Calculated properties

crystal  symmetry  theory  largest spin moment within a sphere [μB]
lanthanum cobalt silicide (La₄CoSi)  P-1, #2  r2SCAN  0.12
sodium lithium rhenium bromide (NaLiReBr₆)  P-31c, #163  r²SCAN+rVV10  1.96
cesium iron sulfide (Cs₄Fe₂S₅)  P-1, #2  r²SCAN+rVV10  3.45
V₃Fe intermetallic  Pm-3n, #223  r2SCAN  1.62